hybrid DFT (HSE06) run on Al8C3N4 (R-3m), substitutional bromine impurity at the nitrogen site (BrN) (site 2 of 2), 8.33% Br finished: density of states within about 0.4 eV of the Fermi level = 0.026 states/eV per atom
DFT (PBEsol) run on Rh5Sn (Cmmm) finished: bulk modulus = 250 GPa
DFT (r2SCAN) run on PtAu5Cu6 (Immm), neutral Cu vacancy (next to 7 Au, 4 Cu and 1 Pt), 36-atom cell finished: density of states within about 0.4 eV of the Fermi level = 0.252 states/eV per atom
PET-OMat-S (machine-learned potential) run on Al2MoW4 (R-3m) finished: bulk modulus = 212 GPa
hybrid DFT (HSE06) run on WPtCu (P4/nmm), (100) surface, 6.9 Å film finished: calculated band gap = 0.00 eV
DFT (r2SCAN) run on La3Co3Bi (P63/m), (0001) surface, 6.3 Å film finished: density of states within about 0.2 eV of the Fermi level = 0.553 states/eV per atom, spin polarisation near the Fermi level = -9.91 %, largest spin moment on one atom = 0.520 μB
HISS+SOC run on LaRuCoB2(100) (I-4m2), 11.3 Å film finished: work function = 4.04 eV
optB88-vdW run on PdSe2 (Pa-3), Hf substituting for Pd, 1 in 8 finished: density of states within about 0.4 eV of the Fermi level = 0.627 states/eV per atom
SevenNet-l3i5 (machine-learned potential) run on SrYF5 (C2/c), substitutional chlorine impurity at the fluorine site (ClF) (2-fold site), 1 in 20 finished: substitution energy = 2.82 eV
hybrid DFT (HSE06) run on Ba2IrO3(010) (Immm), 4.0 Å film finished: density of states within about 0.2 eV of the Fermi level = 0.471 states/eV per atom
PET-OMAD-S+D3(BJ) (machine-learned potential) run on Cd5HgS4Te2 (P1), substitutional chlorine impurity at the sulfur site (ClS) (site 3 of 4), 1 in 16 finished: substitution energy = 0.01 eV
DFT (r2SCAN) run on CaHfZrIr2 (I-4m2) finished: density of states within about 0.4 eV of the Fermi level = 0.612 states/eV per atom, energy of mixing from CaHf2Ir2 and CaZr2Ir2 in the I4/mmm structure = 2.215 meV/atom